DFT results

1. LiSr<sub>4</sub>CeCd<sub>4</sub>As<sub>7</sub> [R3m], non-spin-polarized: r2SCAN meta-GGA volume per atom 26.2 Å^3/atom
2. Tm<sub>2</sub>CdO<sub>2</sub>Cl<sub>4</sub> [P-3m1]: HSE06 hybrid DFT (remark: 4f levels left out) computed smallest direct gap 5.52 eV
3. CuCo<sub>2</sub>AuO<sub>4</sub> [R-3m]: r2SCAN+U volume per atom 10.4 Å^3/atom
4. Li<sub>2</sub>Ge<sub>2</sub>O<sub>5</sub> [Imm2]: r2SCAN meta-GGA bulk modulus B<sub>0</sub> 62 GPa